DFT results

formula	space group	system	method	result
CaTaNO₂	P4mm, no. 99	-	HSE06	mass per unit volume 6.635 g/cc; mean distance to the closest neighbouring atom 2.020 Å; lattice parameter a 3.850 Å; lattice parameter c 4.509 Å; average of the 12 shortest interatomic distances from the Ca site 2.891 Å
TiMnCoSn	F4̄3m, no. 216	under biaxial strain of +1.5% in the (001) plane	r2SCAN	mass per unit volume 8.357 g/cc; mean distance to the closest neighbouring atom 2.626 Å; shortest Mn–neighbor distance in the first coordination shell 2.626 Å; longest Mn bond length in the first coordination shell 2.626 Å; εzz (z normal to the (001) plane) -0.987 %
Nb₂NiRh₃Al₆	I4mm, no. 107	-	r2SCAN	mass per unit volume 6.998 g/cc; mean distance to the closest neighbouring atom 2.593 Å; lattice parameter a 4.145 Å; lattice parameter c 19.76 Å; mean separation ⟨d⟩ between nickel and its 8 closest neighbors 2.536 Å; mean separation ⟨d⟩ between rhodium and its 8 closest neighbors 2.555 Å
ScCo₂B₂	Fddd, no. 70	-	r2SCAN	mass per unit volume 5.561 g/cc; mean distance to the closest neighbouring atom 2.053 Å; lattice parameter a 5.273 Å; lattice parameter b 8.346 Å; lattice parameter c 10.01 Å; average of the 18 shortest interatomic distances from the Sc site 2.875 Å